First-principles data

- tetragonal NdPt₃B (space group P4mm): phonons alone in r²SCAN, at 300 K electron MFP at 300 K from r²SCAN 36.8 nm